First-principles data

SevenNet-0+D3(BJ) (machine-learned potential) run on ordered Mg0.25Cd0.5Zn0.25Se (P3m1) finished: formation energy from the elements = -0.75 eV/atom
DFT-r2SCAN run on Si finished: arithmetic mean of the Voigt and Reuss shear moduli = 68.32 GPa, aggregate Young's modulus Y (VRH) = 165.8 GPa, elastic constant C11 = 167.0 GPa, elastic constant C12 = 61.13 GPa, elastic constant C44 = 81.03 GPa [experiment: shear modulus = 65.97 GPa (298 K), Young's modulus = 165 GPa (bulk), C11 = 167.72 GPa, C12 = 65.2 GPa (single crystal, 300 K), C44 = 79.6 GPa (diamond, single crystal, pure)]
r2SCAN+D3(BJ)-ATM run on KZnLaH6 (P3m1) finished: lowest optical phonon frequency at Γ (imaginary shown as negative) = 112.4 cm^-1, relative permittivity εr (electronic contribution, averaged over directions) = 5.954
SCAN run on ordered Ge2.5Si0.5N4 (F-43m) finished: calculated Eg^dir = 2.410 eV